formula; case; method; remark; mixing energy relative to isostructural Hf3TiS8 and Zr3TiS8 sheets [meV per atom]
Hf2ZrTiS8; sheet; PBEsol+U; doubtful: it includes the strain energy of another functional's geometry; 0.34